DFT results

When one Sr atom on free-standing monolayer h-BN with a divacancy (where it lands) is calculated with r2SCAN+rVV10, the Bader charge of Sr is 1.51 e, the Sr magnetic moment (Hirshfeld) is 0.00 Bohr magnetons, the total magnetization is 0 Bohr magnetons, the shortest Sr-N distance is 2.27 Å and the shortest Sr-B distance is 2.93 Å. When the band of the Hf-Cl stretch of Cl bonded to Hf (mixed with the torsion of OH bonded to Si; one mode per cell) at the reacting site before the step O-H* + O-HfCl3* → (O)2HfCl2* + HCl (earlier: HfCl4 binds at O-H and loses Cl as HCl) on amorphous SiO₂ surface carrying 4.1 × 10¹⁴ OH/cm² (supercell cross-section 1.5 nm²) is calculated with r2SCAN+rVV10 (remark: one small patch, and a learned potential made the glass; less sure, as it couples to atoms that were held), the relative weight of the specified vibration in the band is 56 %. When the gas-phase dissociative electron attachment e⁻ + AlCl2(PH3) → AlCl2⁻ + PH3 is calculated with ωB97M-V//ωB97X-D3(BJ) (remark: not checked against measurements), the minimum energy thermochemically required for the reaction at 0 K is -1.97 eV. We ran r2SCAN on a recoiling Al atom in Al2O3 (corundum structure, bonded to 6 O, 190-atom cell at 0 K, kicked along [0.05 0.95 -1 -0.04], 38° from pointing at a bonded neighbour, on a line that passes 0.8 Å from the O atom 4.3 Å ahead, one trajectory after a recoil of 17.2 eV) (remark: not checked against measurements) and found that its maximum potential energy along the trajectory relative to the perfect crystal is 12.24 eV. We ran r2SCAN + SOC on Ga₂BaH₂ (space group No. 164) (r2SCAN lattice parameters and atomic positions) (remark: its Fermi surface is small, so slight doping could change this greatly) and found that its a-axis ρ₀λ figure of merit in the constant-mean-free-path approximation is 169 ×10⁻¹⁶ Ω m², its ρ₀λ product along c (constant mean free path approximation) is 235 ×10⁻¹⁶ Ω m² and its resistivity scaling figure of merit ρλ (constant-λ approximation, from orientation-averaged σ) is 186 ×10⁻¹⁶ Ω m². We ran HSE06 on Hf on C's site in 3C-SiC (space group F-43m) (remark: a charge may not be stable) and found that its PL FWHM (300 K, hole capture, initial charge +1) is 0.41 eV. When an N atom (bonded to 2 C and Mo; 3.1 Å above the adsorbate-free surface's top heavy atom; one of 2 alike) of intact adsorbed Mo(NMe2)4 on Si₃N₄ (amorphous, 4.3 NH₂ + 4.3 NH per nm²) (surface coverage 0.86 nm⁻²) is calculated with HSE06 ΔSCF on r2SCAN+rVV10 geometries (remark: its lab check passed, but had no case like this; one small patch, and a learned potential made the glass; the surface is metastable, as it has a lower form; partly dissociated, with a bond stretched by over 18%; a bond of the surface opens), the N 1s XPS peak position on a binding-energy scale zeroed at the adsorbate-free surface's vacuum level and calibrated with one measured line is 403.00 eV and the ΔEB(N 1s) relative to the substrate line is 1.92 eV. We ran RPBE-D3//r2SCAN+rVV10 on Al(CH3)3 on a clean GaN(101̄0) slab (non-dissociative adsorption, θ = 1.01 nm⁻²) (remark: not checked against measurements; partly dissociated, with a bond stretched by over 18%; counts from the monomer, though the vapour can be largely dimers; at best metastable, as a reacted form is lower in r2SCAN+rVV10) and found that its electronic adsorption energy ΔE_ads, exothermic negative is -2.10 eV. When a Cl atom (bonded to Sn) of intact adsorbed SnCl4 on clean (010)-oriented NiSi surface (Pnma convention, b shorter than a and c) (surface coverage 0.89 nm⁻²) is calculated with r2SCAN ΔSCF on r2SCAN+rVV10 geometries (remark: its lab check passed, but had no case like this; the thin slab distorts; the surface is metastable, as it has a lower form; partly dissociated, with a bond stretched by over 18%; at best metastable, as a reacted form is lower; a charge-transfer final state, so the main line may lie higher), the Cl 2p3/2 BE (vs. EF, one-point calibration to experiment) is 198.42 eV. We ran ωB97X-D3(BJ) on the transition state of the gas-phase abstraction Ru(chd)(CO)3 + H → Ru(cyclo[CH2CHCHCHCHCH])(CO)3 + H2 (doublet path; chd: 1,3-cyclohexadiene) and found that its magnitude of the imaginary wavenumber is 1294 cm-1, its overall charge on the first reactant's atoms by Hirshfeld (stockholder) partitioning is 0.05 e and its fragment spin population of reactant 1 is 0.51. When wurtzite-structure Al₀.₇₅Sc₀.₂₅N with 16.7% of its cation sites occupied by La ((0001) film, biaxial strain ε = 0%, one Al₂₈Sc₁₂La₈N₄₈ quasirandom cell, lowest-lying unconstrained +P to −P path found, 48 f.u.) is calculated with r2SCAN+rVV10 (remark: not checked against measurements), the switching barrier Eb is 27.3 meV per formula unit. We ran LDA on r2SCAN+rVV10 geometries on a freestanding (111)-oriented ZrO₂ thin film 8 cation layers thick, cut from the ferroelectric orthorhombic Pca2_1 phase (polar axis ∥ c, surface O-to-F exchange (2 F per O) at a coverage of 4 exchanged O per 46 Å² on each face) (remark: not checked against measurements; includes the effect of the field from its faces' net charge) and found that its excess energy normalised to surface area, averaged over both sides, taking the crystal and free HF and H₂O at 0 K as zero is -0.936 J m⁻², its total energy referenced to the monoclinic (P21/c) bulk crystal and isolated HF and H₂O at T = 0 K is -127.1 meV per cation and its ΔE_rxn per O exchanged for 2 F (clean-slab reference, HF consumed, H₂O formed, negative if favored) is -1.830 eV. When CCHCHCC* → CCHCHC* + C* on Rh(211) is calculated with harmonic transition-state theory on optB88-vdW//rev-vdW-DF2 (remark: the same calculation in rev-vdW-DF2 missed its lab check on barriers), the log10 of the forward rate coefficient in s⁻¹ at 200 °C is -1.2, the log10 of the forward rate coefficient in s⁻¹ at 300 °C is 1.4, the log10 of the forward rate coefficient in s⁻¹ at 400 °C is 3.2 and the log₁₀(k_−1/s⁻¹), reverse step, per site with θ = 1 for each reacting adsorbate, T = 300 °C is -0.5. We ran r2SCAN on vacancy-mediated migration of Co in WSi₂ (space group No. 139) (W sublattice, paired with V_W, rich limits at the elemental references or the onset of spontaneous vacancy formation, other compounds not considered) (remark: this method missed its lab check; may not be converged with the cell's size; an upper bound; diffusion in real samples may be far faster) and found that its Ea for diffusion, equilibrium cv, W-rich is 9.92 eV and its Ea for diffusion, equilibrium cv, Si-rich is 8.99 eV. We ran HSE06 on fluorine incorporated in place of oxygen in an amorphous Ga-Zn-O network (Ga-to-Zn ratio of 5 to 1) (on a threefold-coordinated O site with Ga (1.80, 1.83 Å) and Zn (2.03 Å) neighbors in the pristine host) (remark: a learned potential made the glass; not checked against measurements; one site in one model) and found that its ΔE_rxn of O vacancy filling (½F₂ reference, charge 0 → +1, EF = EC, negative when favored) is -3.21 eV and its ΔE_rxn of O vacancy filling (½F₂ reference, charge +2 → +1, EF = EC, negative when favored) is -5.11 eV. We ran r2SCAN+rVV10 on Pca2₁ HfO₂ with 6.25% Ti on the cation sites (single-domain (001) epitaxial film at -1% in-plane biaxial strain, single Hf₃₀Ti₂O₆₄ SQS, 1 ∥ long axis, 3 ∥ polarization defined relative to the fluorite phase) and found that its clamped-ion contribution to the piezoelectric constant e33 is 0.66 C m⁻², its internal-strain term of e33 is -1.80 C m⁻² and its clamped-ion elastic stiffness C33 is 463 GPa.